{"formula": "YInO3", "sg": "P63cm", "case": "lutetium substituting for yttrium (Lu_Y) (site 2 of 2), 1 in 6", "xc": "PBEsol", "substitution energy [eV]": 0.25}
{"formula": "TiTa5Al2C4", "sg": "P-3m1", "case": "Zr substituting for Ta (site 2 of 3), 1 in 20", "xc": "r2SCAN", "substitution energy [eV]": -0.27}
{"formula": "LaInF6", "sg": "Fm-3m", "case": "chlorine substituting for fluorine (Cl_F), 1 in 24", "xc": "r2SCAN", "substitution energy [eV]": 2.14}
{"formula": "Au3Sb2", "sg": "P21/c", "case": "silver substituting for gold (Ag_Au) (6-fold site), 1 in 18", "xc": "rev-vdW-DF2", "remark": "doubtful: it includes the strain energy of another functional's geometry", "substitution energy [eV]": 0.57}
{"formula": "BaWO4", "sg": "C2/c", "case": "palladium substituting for tungsten (Pd_W), 1 in 4", "xc": "PBEsol", "substitution energy [eV]": 11.40}
{"formula": "La12InSn3", "sg": "P4/mmm", "case": "aluminum substituting for tin (Al_Sn) (site 1 of 2), 1 in 6", "xc": "PBEsol", "substitution energy [eV]": 1.30}
{"formula": "WAl5", "sg": "P6322", "case": "iron substituting for tungsten (Fe_W), 1 in 6", "xc": "PBEsol", "substitution energy [eV]": 0.55}
{"formula": "NbMnPd2", "sg": "P4/mmm", "case": "molybdenum substituting for niobium (Mo_Nb), 1 in 8", "xc": "r2SCAN+rVV10", "remark": "doubtful", "substitution energy [eV]": 0.94}
{"formula": "β-As2Te3", "sg": "R-3m", "case": "silicon substituting for tellurium (Si_Te) (3-fold site), 1 in 21", "xc": "HSE06", "remark": "doubtful: it includes the strain energy of another functional's geometry", "substitution energy [eV]": 1.13}
{"formula": "CsKNa2Te2", "sg": "C2/m", "case": "lead substituting for sodium (Pb_Na), 1 in 8", "xc": "HSE06", "remark": "doubtful: it includes the strain energy of another functional's geometry", "substitution energy [eV]": 2.04}
{"formula": "Ca2MgZn3", "sg": "P63/mmc", "case": "copper substituting for magnesium (Cu_Mg), 1 in 6", "xc": "SG4", "remark": "doubtful: it includes the strain energy of another functional's geometry", "substitution energy [eV]": 0.06}
{"formula": "Sr2AuBiO6", "sg": "C2/m", "case": "Lu substituting for Sr, 1 in 10", "xc": "PBEsol", "substitution energy [eV]": -1.23}
{"formula": "Ga4N3As", "sg": "Pm", "case": "phosphorus substituting for arsenic (P_As), 1 in 4", "xc": "SevenNet-0 (machine-learned potential)", "substitution energy [eV]": -0.44}
{"formula": "LiAuP2", "sg": "Cc", "case": "palladium substituting for gold (Pd_Au), 1 in 10", "xc": "LDA", "remark": "doubtful: it includes the strain energy of another functional's geometry", "substitution energy [eV]": 0.18}
{"formula": "SnGeTe2", "sg": "C2", "case": "Sb substituting for Sn (site 2 of 3), 1 in 9", "xc": "PBEsol", "remark": "doubtful", "substitution energy [eV]": 0.75}
{"formula": "La3Se4", "sg": "I-43d", "case": "Br substituting for Se, 1 in 16", "xc": "HSE06", "substitution energy [eV]": 1.02}